DFT results

## zinc-blende ZnS in F-43m, Na on Zn's site next to a vacancy of Zn, in its lowest form at each charge
DD-r2SCAN results
remark: the pair may not be bound; not checked against measurements
(3-/-) defect level above the top of the valence band: 2.03 eV
pressure coefficient of the (-1/-3) charge transition level with respect to the valence band edge: 6 meV/GPa
d[E$_{C}$ − ε(-1/-3)]/dP: 56 meV/GPa

## InAl$_{3}$As$_{4}$ in P-43m, iodine substitutional on arsenic, alloy with an ordered atomic arrangement
DD-RSH-CAM results
closest iodine–aluminum distance, charge state 0: 2.80 angstrom
distance of the I atom from the lattice site, charge 0: 0.25 angstrom

## trimolybdenum silicide (Mo$_{3}$Si) in Pm-3n, bound P–vacancy pair, with the vacancy on the Si site,
r2SCAN+rVV10 on rescaled r2SCAN geometries results
remark: not checked against measurements
log10 of the vacancy-to-host-atom ratio at which half of the phosphorus is trapped at 100 °C: -118.5
log10 of the vacancy-to-host-atom ratio at which half of the phosphorus is trapped at 400 °C: -65.6
log10 of the vacancy-to-host-atom ratio at which half of the phosphorus is trapped at 800 °C: -41.0

## Ga-Zn-O in the amorphous phase (Ga:Zn at. ratio 2:1), Zn atom (bonded to 4 O; 3.25 Å from the defect) at an O vacancy holding one H (charge +1; as H on metal; the missing O was bonded to 2 Ga and 2 Zn; nearest metals Ga at 2.2 Å, Zn at 2.4 Å, Ga at 2.4 Å, Zn at 2.6 Å and Ga at 3.5 Å)
r2SCAN meta-GGA results
remark: such values missed their lab check; a learned potential made the glass
C_Q(⁶⁷Zn): -24.2 MHz
asymmetry parameter of the nuclear quadrupole interaction: 0.31

## polar orthorhombic HfO$_{2}$ (space group 29) with cation-site Ho at 12.5% and compensating O vacancies on 3.12% of the O sublattice, cell and ions relaxed to zero stress, single Hf$_{28}$Ho$_{4}$O$_{62}$ SQS cell, single-domain state, 1 along the long axis, 3 along P measured from the fluorite phase
DFT (PBEsol) results
remark: not checked against measurements
piezoelectric strain constant d$_{33}$: -1.0 pm/V
piezoelectric strain constant d$_{31}$: 3.1 pm/V
piezoelectric strain constant d$_{32}$: -3.5 pm/V
piezoelectric strain constant d$_{15}$: 5.6 pm/V
piezoelectric strain constant d$_{24}$: 9.5 pm/V
substrate-clamped piezoelectric response d33,f along c: -1.35 pm/V

## Si(110):H with a single H on every topmost Si atom, O atom (bonded to Ru; one of 2 alike) of intact adsorbed RuO4, surface coverage 0.80 nm⁻²
PBEsol ΔSCF on r2SCAN+rVV10 geometries results
remark: its lab check passed, but had no case like this; at best metastable, as a reacted form is lower; a bond of the surface opens; less sure, as electrons probably drifted into a level that the hole pulls down
O 1s BE (vs. E$_{vac}$ of the adsorbate-free surface, one-point calibration to experiment): 535.19 eV

## adsorbed layer of NH$_{2}$ on Al-terminated Ni$_{2}$Al$_{3}$(10-11), in-plane cell area 1.21 nm²
rev-vdW-DF2 results
remark: not checked against measurements
average formation energy per adsorbate at a coverage of 0.8 nm⁻², relative to gas-phase NH$_{3}$ and H$_{2}$: -1.64 eV
average formation energy per adsorbate at a coverage of 4.1 nm⁻², relative to gas-phase NH$_{3}$ and H$_{2}$: -1.36 eV
average formation energy per adsorbate at a coverage of 5.8 nm⁻², relative to gas-phase NH$_{3}$ and H$_{2}$: -1.19 eV
average formation energy per adsorbate at a coverage of 8.3 nm⁻², relative to gas-phase NH$_{3}$ and H$_{2}$: -1.08 eV
average formation energy per adsorbate at a coverage of 9.9 nm⁻², relative to gas-phase NH$_{3}$ and H$_{2}$: -0.99 eV

## SnF$_{4}$ (001), reaction Sn* + 4 F* + THF(g) → Sn vacancy + SnF4(THF)(g) at a top Sn atom (originally bonded to 6 F), surface area of 1.65 nm² per cell
RPBE//r2SCAN+rVV10 results
remark: not checked against measurements
overall reaction energy per removed atom: 0.94 eV